First-principles data

WMoO6 (Pc) / r2SCAN / formation energy -2.19 eV per atom
tetragonal CuAuInAlTe4 (I-4, No. 82) / r2SCAN / volume 30.1 Å³ per atom
monoclinic Nb2VMo2ReAl2 (C2, No. 5), wavelength: 633, thickness: 10 / r²SCAN, for the best-conducting or the mean polarisation (remark: above a zero of ε1 at 0.25 eV that is too damped to count) / energy of the lowest plasmon for the best-conducting or the mean polarisation 20.99 eV
orthorhombic lead zinc molybdenum oxide Pb2ZnMoO6 (Imm2, No. 44) / r²SCAN+U / density 7.94 g/cm³
hexagonal calcium gallium phosphide CaGa2P2 (P63/mmc, No. 194) / HSE06 / calculated band gap 0.80 eV
rhombohedral Mo2CS2 (R-3m, No. 166) / r²SCAN+rVV10 / volume 14.6 Å³ per atom
rhombohedral MgSb2S4 (R-3m, No. 166) / HSE06 / calculated least direct gap 1.30 eV / calculated band gap with spin-orbit coupling 1.22 eV
tetragonal barium nickel oxide Ba2NiO4 (I4/mmm, No. 139) / r²SCAN, from the optical spectrum / plasma energy of the free electrons 2.53 eV
rhombohedral barium platinum hafnium oxide Ba6PtHf5O18 (R-3m, No. 166) / the Bethe-Salpeter equation (on r²SCAN's bands) / binding energy of the lowest singlet exciton by the Bethe-Salpeter equation 1.903 eV / separation of the lowest singlet from the first that isn't dark 1549 meV / height of the lowest singlet exciton above the lowest triplet 383.1 meV
cubic Rb-Zn compound RbZn13 (Fm-3c, No. 226) / r2SCAN / formation energy -0.08 eV per atom
rhombohedral MnHfSi2Se6 (R3, No. 146) / HSE06+D3 / volume 22.7 Å³ per atom
InHfS2 (P63/mmc) / r²SCAN, from the Fermi surface / mean plasma frequency in r2SCAN 3.04 eV